compound & case & theory & remark & result \\
\hline
clean Mo(110) single-crystal surface & ordered monolayer of the amine C18H39N (R-NH2 → RNH2*, R = octadecyl), 3.58 molecules per square nanometre, with 1 in the computational cell & rev-vdW-DF2 & not checked against measurements & energy of reaction per attached molecule starting from the unfunctionalised substrate and the gas (negative if downhill) -2.64 eV; energy change per unit area on reaction of the gas with the uncoated surface (negative if energy is released) -9.4 eV/nm²; Φ$_{bare}$ 4.86 eV \\
bare Ru(0001) & ordered monolayer of the thiol C4H10S (R-SH → RS* + ½ H2, R = butyl), 5.29 molecules per nm², 1 per cell & r²SCAN+rVV10 on rev-vdW-DF2 geometries & not checked against measurements & energy of reaction per attached molecule starting from the unfunctionalised substrate and the gas (negative if downhill) -2.57 eV; Φ$_{bare}$ 5.16 eV \\
bare Cu$_2$O(111) surface & ordered monolayer of the carboxylic acid C12H24O3 (R-COOH → RCOO* + H*, R = 11-hydroxyundecyl, H* on a surface anion), 3.23 molecules per square nanometre, with 1 in the computational cell & optB88-vdW on rev-vdW-DF2 geometries & not checked against measurements; a non-stoichiometric surface may be more stable; protons moved, so the layer isn't quite the equation's product; includes a rearrangement of the surface & energy of reaction per attached molecule starting from the unfunctionalised substrate and the gas (negative if downhill) -2.87 eV \\
bare anatase TiO2(101) & ordered monolayer of the sulfonic acid C8H18O3S (R-SO3H → RSO3* + H*, R = octyl, H* on a surface anion), 3.45 molecules per nm², 2 per cell & rev-vdW-DF2 & not checked against measurements & energy of reaction per attached molecule starting from the unfunctionalised substrate and the gas (negative if downhill) -2.35 eV; energy change per unit area on reaction of the gas with the uncoated surface (negative if energy is released) -8.1 eV/nm² \\
clean Cu(100) single-crystal surface & ordered monolayer of the phosphonic acid C2H7O3P (R-PO(OH)2 → RPO3H* + ½ H2, R = ethyl), 4.51 molecules per square nanometre, with 2 in the computational cell & BEEF-vdW on rev-vdW-DF2 geometries & not checked against measurements & energy of reaction per attached molecule starting from the unfunctionalised substrate and the gas (negative if downhill) -1.26 eV; Φ$_{bare}$ 4.73 eV \\
clean monoclinic HfO$_2$(001) & ordered monolayer of the phosphonic acid C12H27O3P (R-PO(OH)2 → RPO3H* + H*, R = dodecyl, H* on a surface anion), 2.53 molecules per square nanometre, with 2 in the computational cell & rev-vdW-DF2 & not checked against measurements; protons moved, so the layer isn't quite the equation's product; includes a rearrangement of the surface & energy of reaction per attached molecule starting from the unfunctionalised substrate and the gas (negative if downhill) -4.59 eV; energy change per unit area on reaction of the gas with the uncoated surface (negative if energy is released) -11.6 eV/nm² \\
OH-terminated α-Al$_2$O$_3$(0001) with a bridging OH density of 15.3 nm⁻² & ordered monolayer of the silanetriol C11H26O4Si (O-H* + R-Si(OH)3 → O-Si(OH)2R* + H2O, R = 11-hydroxyundecyl), 3.41 molecules per square nanometre, with 2 in the computational cell & rev-vdW-DF2 & not checked against measurements; the silanes aren't cross-linked & energy of reaction per attached molecule starting from the unfunctionalised substrate and the gas (negative if downhill) -1.26 eV; energy change per unit area on reaction of the gas with the uncoated surface (negative if energy is released) -4.3 eV/nm² \\
clean W(110) single-crystal surface & ordered monolayer of the phosphonic acid C11H25O4P (R-PO(OH)2 → RPO3H* + ½ H2, R = 11-hydroxyundecyl), 4.72 molecules per square nanometre, with 1 in the computational cell & r²SCAN+rVV10 on rev-vdW-DF2 geometries & not checked against measurements & energy of reaction per attached molecule starting from the unfunctionalised substrate and the gas (negative if downhill) -4.02 eV; Φ$_{bare}$ 5.02 eV \\